{"compound": "Nb₂O₅ in non-crystalline form", "system": "one Ne atom, lowest-energy site in one cell, centered 2.75 Å from the nearest atom of the pristine glass, shortest contact Ne–O 2.81 Å", "method": "r²SCAN+rVV10", "remark": "not checked against measurements; a learned potential made the glass", "incorporation energy relative to the isolated gas species (negative if bound) [eV]": -0.15, "solution-energy zero-point correction ΔE_ZPE [eV]": 0.02}
{"compound": "extra Zn atom in hydrogenated amorphous silicon carbide (SiC:H) with 42% H", "system": "charge q = +2, EF − E_VBM = Eg/2, mean of the per-cell minimum-energy sites", "method": "DD-PBE0 on r²SCAN geometries", "remark": "not checked against measurements; the glass is a bond-switching model", "solution energy relative to an isolated Zn atom [eV]": 2.96}